r2SCAN+U run on SrCu3Mn4O12 in Im-3 finished: d ln μ/d ln V of the magnetic moment μ = 1.02, bulk modulus B = 213 GPa
r²SCAN run on CoFe₅Si₂ in P-4m2, No. 115 finished: d ln μ/d ln V of the magnetic moment μ = 1.27, bulk modulus B = 182 GPa
r2SCAN+rVV10 run on Bi₂MgLa in P4/nmm, No. 129 finished: d ln μ/d ln V of the magnetic moment μ = 0.33, bulk modulus B = 49.9 GPa
r²SCAN run on Zn₃Co₂La₂ in C2/m, No. 12 finished: d ln μ/d ln V of the magnetic moment μ = 1.45, bulk modulus B = 64.8 GPa
r²SCAN run on CoRuGaGe in F-43m finished: d ln μ/d ln V of the magnetic moment μ = 3.46, bulk modulus B = 194 GPa
r²SCAN run on Co3CuGa4 in P4/mmm finished: d ln μ/d ln V of the magnetic moment μ = 2.19, bulk modulus B = 165 GPa
r²SCAN run on Pd₂Fe in P-3m1, No. 164 finished: d ln μ/d ln V of the magnetic moment μ = 0.31, bulk modulus B = 174 GPa
r²SCAN run on NiMnScSi₂ in I-4m2, No. 119 finished: d ln μ/d ln V of the magnetic moment μ = 1.21, bulk modulus B = 125 GPa
r²SCAN run on HfTa2Fe3 in P4/mmm finished: d ln μ/d ln V of the magnetic moment μ = 2.02, bulk modulus B = 188 GPa
r²SCAN run on Zr4CoNiP2 in Pm finished: d ln μ/d ln V of the magnetic moment μ = 5.60, bulk modulus B = 154 GPa
r²SCAN run on IrAlSr₂O₆ in Fm-3m, No. 225 finished: d ln μ/d ln V of the magnetic moment μ = 0.49, bulk modulus B = 189 GPa
r2SCAN+rVV10 run on BiY₆P₄ in Cmcm, No. 63 finished: d ln μ/d ln V of the magnetic moment μ = -0.12, bulk modulus B = 78.6 GPa